Computed values

[r2SCAN+rVV10] SiO2/Si(001) interface (model 2), Si dangling bond (backed by three Si, a centre of the Pb family) near the interface, 1.1 Å into the Si from interface 1, total charge 0, reaction: Si• + H2 → Si-H + H (remark: one path at one site in one model; the same calculation in HSE06 missed its lab check): reaction energy at infinite separation of reactants and products = 1.28 eV
[LC-ωPBE] germanium dangling bond back-bonded to three germanium atoms near the interface of Al2O3 with Ge(001), 0.6 Å into the Ge from interface 2, the lower (001) face of Ge against Al2O3, total charge 0, reaction: Ge• + HCl → Ge-Cl + H (remark: one path at one site in one model; not checked against measurements): reaction energy at infinite separation of reactants and products = 1.69 eV
[RPBE] silicon dangling bond back-bonded to three silicon atoms near the interface of Al2O3 with Si(001), 0.5 Å into the Si from interface 2, the lower (001) face of Si against Al2O3, total charge 0, reaction: Si• + HCl → Si-Cl + H (remark: one path at one site in one model; not checked against measurements): reaction energy at infinite separation of reactants and products = 0.94 eV